Simulation summary

crystal & case & theory & remark & decadic logarithm of the uptake rate ratio r(W(110))/r(Si$_{3}$N$_{4}$) at 150 °C & decadic logarithm of the uptake rate ratio r(W(110))/r(Si$_{3}$N$_{4}$) at 250 °C & decadic logarithm of the uptake rate ratio r(W(110))/r(Si$_{3}$N$_{4}$) at 350 °C \\
\hline
bare W(110) versus amorphous Si3N4 with 4.3 NH2 and 4.3 NH per nm² & initial uptake of bis(ethylbenzene)molybdenum after the inhibitor bis(dimethylamino)dimethylsilane (100 Pa; a full layer wherever it stays), precursor at 10 Pa & transition-state theory on rev-vdW-DF2//r2SCAN+rVV10 (no better than guessing on published processes) & this method missed its lab check on sticking probabilities; first steps on ideal surfaces, not a film's selectivity; one patch of a glass that a learned potential made; the slab has a lower form; this approach missed its lab check on selectivity; uptake on Si3N4 is rough; uptake on W(110) is rough & 7.5 & 6.1 & 5.1 \\